Calculated properties

Compound & Space group & System & Method & Result \\
\hline
PdYBa2O6 & Fm-3m & Zr on the Y site, 1-in-4 replacement & DFT (r2SCAN) & lattice constant a 8.308 Å; mean distance from the doped site to its 6 nearest neighbours 2.106 Å; change in volume per atom -1.384 % \\
Al3PAs2 & I-4m2 & - & DFT (PBEsol) & lattice constant a 3.971 Å; lattice constant c 16.83 Å; density 3.276 g/cm³; mean distance to the nearest neighbour 2.422 Å; shortest distance between two atoms 2.393 Å \\
YSc6InN8 & P4/mmm & - & DFT (r2SCAN) & lattice constant a 4.591 Å; lattice constant c 9.156 Å \\
CoTiAs & Pnma & vanadium on the Ti site, 1-in-8 replacement & DFT (PBEsol) & lattice constant a 6.122 Å; lattice constant b 3.655 Å; lattice constant c 6.955 Å; mean distance from the doped site to its 11 nearest neighbours 2.702 Å; change in volume per atom -0.725 % \\